We ran RPBE on r2SCAN+rVV10 geometries on one Ni atom on free-standing monolayer 1H-MoS2 with a 21.8° tilt boundary of pentagons and heptagons, with S-S bonds (remark: not checked against measurements; a trap on the path costs more to leave; leaving the opening costs more) and found that its energy barrier for passing through the monolayer from the landing site is 0.48 eV.

We ran rev-vdW-DF2 on r2SCAN+rVV10 geometries on one Li adatom on unsupported graphene with a four-atom hole (a C and its three first neighbours) whose 6 dangling bonds are each passivated by one H (remark: not checked against measurements) and found that its energy barrier for passing through the monolayer from the landing site is 0.59 eV.

When one V atom on free-standing monolayer 1H-WS2 with two neighbouring S vacancies in the upper face is calculated with r2SCAN+rVV10 (remark: not checked against measurements), the through-sheet diffusion barrier from above, starting at the landing site is 3.25 eV and the activation energy for passing through the sheet from below, starting from the landing site is 1.61 eV.

We ran rev-vdW-DF2 on r2SCAN+rVV10 geometries on one Ir atom on suspended single-layer 1H-MoSe2 with a vacancy cluster of one Mo plus three nearest-neighbour Se atoms, cut from the top face (remark: not checked against measurements; the top is a crossing of two electronic states; leaving the opening costs more) and found that its through-sheet diffusion barrier from above, starting at the landing site is 0.14 eV and its activation energy for passing through the sheet from below, starting from the landing site is 0.04 eV.